First-principles data

| Compound | Symmetry | System | Theory | Remark | Highest optical phonon frequency at Γ [cm⁻¹] |
|---|---|---|---|---|---|
| B2 N1 P1 | P4̄m2, No. 115 | -0.8% biaxial strain in the (001) plane | GFN1-xTB (tight binding) | without LO-TO splitting | 912 |